## cubic SrTiO₃ (space group Pm-3m, No. 221), Ti-site Ta, 1 in 7
DFT-PBEsol results
lattice parameter along the a axis: 3.913 Å
mean distance between the dopant and its 6 nearest neighbours: 1.970 Å
ΔV_atom/V_atom: 1.621 %

## Be₃CdO₄ (space group Pm, No. 6)
PBE+D3(BJ) results
calculated largest Eg near the Fermi energy: 1.805 eV
calculated energy of the lowest unoccupied state relative to the highest occupied state: 1.805 eV

## (001) B1 MgSe surface, 10.9 Å film
rSCAN results
surface formation energy: 0.38 J/m²

## (010) GeSi₄C surface (space group Imm2, No. 44), 7.3 Å film
revPBE results
electron work function: 4.59 eV

## (100) VNbO₄ surface (space group P-42₁m, No. 113), 9.4 Å film
DFT-PBEsol results
electron work function: 5.25 eV

## (101) RbFe₂As₂ surface (space group I4/mmm, No. 139), 7.2 Å film
DFT-PBEsol results
electron work function: 3.77 eV

## LiInO₂ (space group I4₁/amd, No. 141)
MACE-MPA-0 (machine-learned potential) results
ΔHf: -1.85 eV per atom

## ordered Sc₀.₂₅In₀.₂₅Al₀.₅N (space group P3m1, No. 156)
PET-MAD-S 1.6 (machine-learned potential) results
average volume per atom: 12.7 Å^3/atom

## TlGaSeTe (space group R3m, No. 160), freestanding sheet, 1 layer
PBE+D3(BJ) results
remark: doubtful
ionization potential: 6.11 eV

## ordered In₀.₅Ga₀.₅S₀.₅Se₀.₅ (space group P3m1, No. 156)
PBE+D3(BJ) results
ΔHf: -0.55 eV per atom

## Li₅Sn₂ (space group R-3m, No. 166), neutral Sn vacancy defect, 28-atom cell, Sn-rich
MACE-MPA-0 (machine-learned potential) results
energy of formation: 1.46 eV

## (10-10) Ga₃AlIn₂N₆ surface (space group P31m, No. 157), 9.9 Å film
HSE06@PBE results
calculated min. direct gap: 2.379 eV

## MnP₂GeSe₆, neutral Se-on-P antisite in a sheet, 30-atom cell
DFT-PBEsol results
total spin magnetic moment of the cell: 14 μB
largest single-site spin moment (m_max): 3.811 μB

## WMo₂CrN₄ (space group P3m1, No. 156), neutral Cr vacancy defect, 32-atom cell, from the pure elements
DFT-PBEsol results
remark: doubtful: it includes the strain energy of another functional's geometry
energy of formation: 1.67 eV

## 2H-SiC
HSE03 results
calculated band gap: 2.95 eV
lab value: band gap 3.2 eV (2H)

## rutile TiO2 (space group P42/mnm), (001) surface, 5.9 Å film
DFT-HSE06 results
calculated min. direct gap: 4.301 eV
lab value: bulk TiO2 (rutile, P42/mnm): smallest direct gap 3.2 eV